transition-state theory on ωB97M-V//r2SCAN+rVV10 gives MoO2Cl2 adsorbed on a full inhibitor layer of 2,2,6,6-tetramethyl-3,5-heptanedione (enol) (bound by Hthd + OH* → C11H19O2* + H2O; 1.4 per nm²) on amorphous SiO2 with 4.1 OH per nm² (1.45 nm² cell, gas at 10 Pa) (remark: not checked against measurements; one patch of a glass that a learned potential made; the reference layer relaxed to a lower form; the slab has a lower form; with estimated vibrations) a log10(equilibrium coverage) of the molecularly adsorbed species at 400 °C, as a fraction of sites and with reactions neglected of -7.9.